Simulation summary

| crystal | space group | method | remark | result |
|---|---|---|---|---|
| Ga$_2$SnVO$_6$ | R3, no. 146 | r²SCAN+U | - | atomic volume 10.6 Å³/atom |
| YGa$_3$O$_6$ | Pna2$_1$, no. 33 | DFT (r2SCAN) | - | E$_f$ -2.53 eV/atom |
| Y$_2$Sc$_3$Ni$_3$ | C2/m, no. 12 | DFT (r2SCAN) | the magnetic order is undecided | largest atom-resolved magnetic moment 0.10 Bohr magnetons; μ$_{0M}$ 0.06 T; Fermi-level spin polarization magnitude 5 % |
| cubic rubidium selenide | - | LAK | - | magnetization M 0.00 μB per atom |
| SrNbWTe$_5$ | P-1, no. 2 | DFT (r2SCAN) | - | magnetization M 0.00 μB per atom |
| ScCo$_5$Si$_2$ | P4/mmm, no. 123 | DFT (PBEsol) | - | E$_f$ -0.46 eV/atom |
| Li$_8$TiAl$_7$Si$_8$ | F-43m, no. 216 | DFT (r2SCAN) | - | density ρ 2.05 g/cm³; formation energy with respect to competing phases 82 meV/atom; atomization energy per atom 3.54 eV/atom; Fermi-level density of states 0.15 per eV per atom |
| LiB$_2$CN | Pnma, no. 62 | DFT (r2SCAN) | - | G 168 GPa; elastic modulus (E) 410 GPa |